When trigonal indium sesquioxide (No. 152) (+0.5% biaxial strain parallel to (11-20)) is calculated with MACE-MPA-0 (machine-learned potential), the ΔE vs. the undeformed cell is 0.457 meV atom⁻¹ and the mean biaxial stress (tension positive) is 1.138 GPa.
When a sheet of MoSSe (+2% biaxial strain in its plane) is calculated with Stillinger-Weber (force field), the softest optical mode frequency at q = 0 (negative if unstable) is 132.6 cm-1.
When Si3C5 (P-43m) is calculated with GW (G₀W₀@PBE), the computed smallest direct gap is 2.220 eV.
When CrRuO3 (R3c) is calculated with PBE (remark: not the ground state), the ΔE_f is -1.34 eV per atom.